compound & symmetry & theory & formation energy [eV per atom] \\
\hline
Co4BP3 & Pm & DFT-r2SCAN & -0.39 \\
CaPd$_{4}$Si$_{2}$ & P4$_{2}$/mnm & DFT-r2SCAN & -0.77 \\
Ca$_{2}$Mg$_{5}$Au$_{3}$ & Cmc2$_{1}$ & DFT-r2SCAN & -0.55 \\
Sc$_{3}$HfC$_{2}$Se$_{2}$ & P3m1 & DFT-r2SCAN & -1.38 \\